Computed values

Compound & System & Method & Hirshfeld charge of the magnesium atom [e] & Hirshfeld charge of the chlorine atom [e] & Hirshfeld spin on Mg & Hirshfeld spin on Cl \\
\hline
gaseous MgPhCl⁺ & doublet, rearranged, cation of: chloro(phenyl)magnesium & ωB97X-D3(BJ) & 0.64 & -0.30 & 0.01 & 0.00 \\